Simulation summary

* NbW2CN2 in P3m1: PET-OMat-S (machine-learned potential) formation enthalpy -0.1 eV per atom
* VNbCN in P3m1: PBE formation enthalpy -0.7 eV per atom
* InTl2GaSe4 in P2/m: PBE (remark: doubtful: it includes the strain energy of another functional's geometry) formation enthalpy -0.4 eV per atom
* V2SSe2Te in P3m1: r2SCAN (remark: doubtful: it includes the strain energy of another functional's geometry) formation enthalpy -0.7 eV per atom
* PbMg3S4 in R3m: PET-OMAD-S (machine-learned potential) formation enthalpy -1.1 eV per atom
* TiMoCo4 in F-43m: PBE formation enthalpy -0.1 eV per atom
* AuInAsCl in R3m: PBEsol formation enthalpy -0.1 eV per atom
* WMoSe4 in P-6m2: rVV10 formation enthalpy -0.5 eV per atom
* LaSc3N4 in Cmmm, P-1 order: PET-OMAD-S (machine-learned potential) formation enthalpy -1.7 eV per atom
* RuNbO4 in Cmmm: LDA formation enthalpy -2.2 eV per atom
* TaW4Mo3 in Cmmm: PET-OMat-S (machine-learned potential) formation enthalpy 0.0 eV per atom
* GaAl3O6 in R3: LDA (remark: doubtful: it includes the strain energy of another functional's geometry) formation enthalpy -3.1 eV per atom
* TaWCrP3 in P3m1: MACE-MPA-0 (machine-learned potential) formation enthalpy -0.6 eV per atom
* HfZrNi2Si4 in Pm: PBEsol formation enthalpy -0.7 eV per atom
* CoPtPdNi in P4mm: PET-OMat-S (machine-learned potential) formation enthalpy 0.0 eV per atom
* Li2Pd3SeO8 in R-3m: SevenNet-l3i5 (machine-learned potential) formation enthalpy -0.8 eV per atom
* LaGd3S6 in P3m1: MACE-MPA-0 (machine-learned potential) formation enthalpy -2.0 eV per atom
* SiC in P63/mmc: r2SCAN formation enthalpy 0.5 eV per atom [expt.: SiC (β, F-43m): formation enthalpy = -65 kJ/mol (298.15 K)]
* FeNiS2 in Fd-3m: PET-OMat-S (machine-learned potential) formation enthalpy -0.2 eV per atom
* ScAl2P2As in P-6m2: PBE+D3(BJ) formation enthalpy -0.3 eV per atom
* SrCaZr2O6 in Imm2: SevenNet-0+D3(BJ) (machine-learned potential) formation enthalpy -3.3 eV per atom
* Al3AsS3 in R3m: PBE (remark: doubtful: it includes the strain energy of another functional's geometry) formation enthalpy -0.1 eV per atom
* InGa2AlAs4 in Cm: revPBE (remark: doubtful: it includes the strain energy of another functional's geometry) formation enthalpy -0.3 eV per atom
* RuAg in P-6m2: SCAN formation enthalpy 0.6 eV per atom
* AlB2P2Sb in P3m1: MACE-MPA-0 (machine-learned potential) formation enthalpy 0.0 eV per atom
* RbYMn2O6 in P-6m2: PBE formation enthalpy -1.9 eV per atom
* SnSi7 in Cm: PBEsol formation enthalpy 0.1 eV per atom
* Ir2Ni6GeSi3 in Pm: r2SCAN (remark: doubtful: it includes the strain energy of another functional's geometry) formation enthalpy -0.5 eV per atom
* Pb2TiSnO6 in I4mm: LDA (remark: doubtful: it includes the strain energy of another functional's geometry) formation enthalpy -2.0 eV per atom
* ZrSiTe (zirconium silicon telluride) in P4/nmm: PW91 (remark: doubtful: it includes the strain energy of another functional's geometry) formation enthalpy -0.8 eV per atom
* Mg2MoAs2F in P-6m2: r2SCAN (remark: doubtful: it includes the strain energy of another functional's geometry) formation enthalpy -1.0 eV per atom
* MgCdZn2O4 in P1: PBEsol formation enthalpy -1.6 eV per atom